DFT results

Si with 3×10¹³ cm⁻³ Ga at +0.3% strain was studied in effective-mass theory with HSE06 parameters and dopant level, in ionisation statistics, where its freeze-out temp. equals 58.4 K. Si with 3×10¹⁴ cm⁻³ B at −0.55% strain was studied in effective-mass theory with HSE06 parameters and dopant level, in ionisation statistics, where its freeze-out temp. equals 61.1 K.